{"formula": "AlGa3In3As7", "sg": "R3m, No. 160", "xc": "r²SCAN", "CBM effective mass [m0]": 0.04}
{"formula": "ordered ZnSe0.6Te0.4", "sg": "R3m, No. 160", "xc": "r²SCAN", "CBM effective mass [m0]": 0.12}
{"formula": "ZnHg2Mg2Se5", "sg": "R3m, No. 160", "xc": "PBEsol", "remark": "doubtful: the gap is so narrow that the bands may be inverted", "CBM effective mass [m0]": 0.04}
{"formula": "Zn2Cd2S3Se", "sg": "P3m1, No. 156", "xc": "LDA", "CBM effective mass [m0]": 0.12}
{"formula": "Zn2CdSSe2", "sg": "Cm, No. 8", "xc": "TASK", "CBM effective mass [m0]": 0.18}
{"formula": "IrZrSb", "sg": "F-43m, No. 216", "xc": "LDA", "CBM effective mass [m0]": 0.39}
{"formula": "NaGeP", "sg": "P3m1, No. 156", "xc": "vdW-DF3-opt1", "CBM effective mass [m0]": 0.25}
{"formula": "ScGeIO6", "sg": "P312, No. 149", "xc": "MS1", "CBM effective mass [m0]": 0.69}
{"formula": "Ga4BAs3Sb2", "sg": "Cm, No. 8", "xc": "HSE06", "CBM effective mass [m0]": 0.21}
{"formula": "K2Ag2TiS4", "sg": "C222", "xc": "HSE12s+SOC", "CBM effective mass [m0]": 0.83}
{"formula": "Tl3SrBa2S3Cl3", "sg": "Cm, No. 8", "xc": "LDA", "CBM effective mass [m0]": 0.33}
{"formula": "AlPS4", "sg": "I-4, No. 82", "xc": "TASK", "CBM effective mass [m0]": 0.88}
{"formula": "Sn3SrO4", "sg": "P-62c, No. 190", "xc": "AK13", "CBM effective mass [m0]": 0.75}
{"formula": "CaSrNBr", "sg": "P-3m1, No. 164", "xc": "rev-vdW-DF2", "CBM effective mass [m0]": 0.75}
{"formula": "K6OTe2", "sg": "Fm-3m", "xc": "r²SCAN", "CBM effective mass [m0]": 0.34}
{"formula": "HfZr2Ru3Fe3Si3", "sg": "Imm2", "xc": "PBEsol", "remark": "doubtful: the gap is so narrow that the bands may be inverted", "CBM effective mass [m0]": 0.43}
{"formula": "NaK3Rb2O2Te", "sg": "Pmm2, No. 25", "xc": "r2SCAN+D4", "CBM effective mass [m0]": 0.46}
{"formula": "LiNaRb2Br4", "sg": "P4mm, No. 99", "xc": "LDA", "CBM effective mass [m0]": 0.35}
{"formula": "SnInTe", "sg": "R-3m, No. 166", "xc": "HSE06", "CBM effective mass [m0]": 0.05}
{"formula": "Zn2AcPAs3N", "sg": "Cm, No. 8", "xc": "PBEsol", "remark": "doubtful: the gap is so narrow that the bands may be inverted", "CBM effective mass [m0]": 0.48}
{"formula": "CaLiTeI", "sg": "R3m, No. 160", "xc": "LDA", "CBM effective mass [m0]": 0.32}
{"formula": "Na2AsPS4", "sg": "P1, No. 1", "xc": "TASK", "remark": "doubtful", "CBM effective mass [m0]": 0.81}
{"formula": "K3BAsP", "sg": "Cc", "xc": "PBEsol", "CBM effective mass [m0]": 0.61}
{"formula": "LiCs2Sb", "sg": "F-43m, No. 216", "xc": "MVS", "remark": "doubtful", "CBM effective mass [m0]": 0.41}